Simulation summary

## AgSc$_{2}$O$_{6}$P (Pna2$_{1}$)
r²SCAN+rVV10 results
density: 4.64 g/cm³
energy above competing phases: 76 meV/atom
cohesive energy: 6.09 eV/atom

## Mo$_{2}$HfO$_{5}$ (P2$_{1}$/c)
DFT (r2SCAN) results
density: 8.14 g/cm³
energy above competing phases: 110 meV/atom
cohesive energy: 6.48 eV/atom
states at Fermi level: 0.15 per eV per atom

## W$_{26}$S$_{53}$ (P1)
r²SCAN+D4 results
density: 7.13 g/cm³
energy above competing phases: 30 meV/atom

## Al$_{4}$Mn (Im$\bar{3}$m)
DFT (r2SCAN) results
density: 3.03 g/cm³
energy above competing phases: 174 meV/atom
cohesive energy: 3.53 eV/atom
states at Fermi level: 0.28 per eV per atom
expt.: Al4Mn (phase not stated): density = 3.624 g/cm³ (X-ray)

## Ru$_{3}$VSi$_{2}$ (P4/nmm)
DFT (r2SCAN) results
density: 8.96 g/cm³
energy above competing phases: 11 meV/atom
cohesive energy: 6.12 eV/atom
states at Fermi level: 0.28 per eV per atom

## Cu$_{3}$NiCo$_{2}$As$_{3}$ (P6$_{3}$/mmc)
r²SCAN+rVV10 results
density: 8.81 g/cm³
energy above competing phases: 265 meV/atom
cohesive energy: 3.97 eV/atom
states at Fermi level: 0.48 per eV per atom

## CrTe$_{3}$ (P$\bar{3}$1m)
r²SCAN+rVV10 results
density: 5.91 g/cm³
cohesive energy: 3.01 eV/atom

## La4CuP4O (C2/m)
r²SCAN+rVV10 results
density: 5.39 g/cm³
energy above competing phases: 66 meV/atom
cohesive energy: 5.65 eV/atom

## La$_{2}$GeS (R$\bar{3}$m)
r²SCAN+rVV10 results
density: 5.63 g/cm³
energy above competing phases: 37 meV/atom
cohesive energy: 5.62 eV/atom
states at Fermi level: 0.23 per eV per atom

## CrVTaB$_{2}$ (I4/m)
DFT (r2SCAN) results
density: 9.72 g/cm³
energy above competing phases: 58 meV/atom
cohesive energy: 6.37 eV/atom
states at Fermi level: 0.26 per eV per atom

## LaPtSb (P63/mmc)
DFT (r2SCAN) results
density: 9.87 g/cm³
energy above competing phases: -92 meV/atom
cohesive energy: 5.37 eV/atom
states at Fermi level: 0.25 per eV per atom

## YAgIn (Imm2), no spin
DFT (r2SCAN) results
density: 7.31 g/cm³
cohesive energy: 3.64 eV/atom
states at Fermi level: 0.408 per eV per atom

## Mo5Si6O27 (P-1)
r²SCAN+rVV10 results
density: 3.20 g/cm³
energy above competing phases: 53 meV/atom
cohesive energy: 6.07 eV/atom

## SrF2 (Pnma)
DFT (r2SCAN) results
density: 4.74 g/cm³
energy above competing phases: 27 meV/atom
cohesive energy: 5.40 eV/atom
expt.: SrF2 (Fm-3m): density = 4.24 g/cm³ (293 K), cohesive energy = 368.3 kcal/mol, or 5.324 eV per atom

## Sn$_{2}$V (Fddd)
DFT (r2SCAN) results
density: 7.71 g/cm³
cohesive energy: 3.78 eV/atom
states at Fermi level: 0.471 per eV per atom

## GaGeBi2 (Pm)
r²SCAN+rVV10 results
density: 7.62 g/cm³
energy above competing phases: 49 meV/atom
cohesive energy: 3.00 eV/atom
states at Fermi level: 0.10 per eV per atom

## Bi$_{2}$YSbTe$_{6}$ (C2/m)
r²SCAN+rVV10 results
density: 6.71 g/cm³
energy above competing phases: 13 meV/atom
cohesive energy: 3.30 eV/atom

## Co2Pd5AlS2 (I4/mmm)
DFT (r2SCAN) results
density: 8.75 g/cm³
energy above competing phases: 117 meV/atom
cohesive energy: 4.31 eV/atom
states at Fermi level: 0.36 per eV per atom

## α-Fe$_{2}$O$_{3}$ (R$\bar{3}$c)
r²SCAN+U results
density: 5.23 g/cm³
expt.: density = 5.2 g/cm³ (hematite, 298 K)

## ScSiBi$_{4}$ (P$\bar{1}$)
r²SCAN+rVV10 results
density: 8.48 g/cm³
energy above competing phases: 72 meV/atom
cohesive energy: 3.43 eV/atom
states at Fermi level: 0.36 per eV per atom

## YAu2InSe5 (P-1)
r²SCAN+rVV10 results
density: 6.66 g/cm³
energy above competing phases: 37 meV/atom
cohesive energy: 3.93 eV/atom

## PdAgF$_{3}$ (R$\bar{3}$c)
DFT (r2SCAN) results
density: 6.48 g/cm³
energy above competing phases: 3 meV/atom
cohesive energy: 3.23 eV/atom

## Ag2TeO2 (P21)
r²SCAN+rVV10 results
density: 7.84 g/cm³
energy above competing phases: 45 meV/atom
cohesive energy: 3.54 eV/atom
states at Fermi level: 0.11 per eV per atom

## Sn2SiS4 (P-1), no spin
r²SCAN+rVV10 results
density: 3.78 g/cm³
cohesive energy: 4.04 eV/atom
expt.: Sn2SiS4 (monoclinic, P21/c): density = 3.869 g/cm³ (X-ray density)

## LaBiS3 (P21/m)
r²SCAN+rVV10 results
density: 5.68 g/cm³
cohesive energy: 4.66 eV/atom

## Nb$_{5}$Mg$_{3}$Ca (P4/nmm)
DFT (r2SCAN) results
density: 4.97 g/cm³
energy above competing phases: 52 meV/atom
cohesive energy: 4.37 eV/atom
states at Fermi level: 0.98 per eV per atom

## VMgN$_{2}$ (P2$_{1}$/c)
r²SCAN+rVV10 results
density: 3.49 g/cm³
cohesive energy: 5.21 eV/atom
states at Fermi level: 0.031 per eV per atom

## Ca5ZnO6 (C2/m)
DFT (r2SCAN) results
density: 3.83 g/cm³
energy above competing phases: 58 meV/atom
cohesive energy: 5.31 eV/atom

## BaTe$_{2}$O$_{7}$ (Imma)
DFT (r2SCAN) results
density: 5.79 g/cm³
energy above competing phases: 75 meV/atom
cohesive energy: 4.13 eV/atom

## Sr$_{2}$GeO$_{3}$ (P6$_{3}$cm)
DFT (r2SCAN) results
density: 5.06 g/cm³
energy above competing phases: 317 meV/atom
cohesive energy: 4.94 eV/atom

## TaSiN$_{3}$ (C2/m)
DFT (r2SCAN) results
density: 7.73 g/cm³
energy above competing phases: 144 meV/atom
cohesive energy: 6.53 eV/atom

## TiGaInO$_{5}$ (Pnma)
DFT (r2SCAN) results
density: 5.93 g/cm³
cohesive energy: 5.43 eV/atom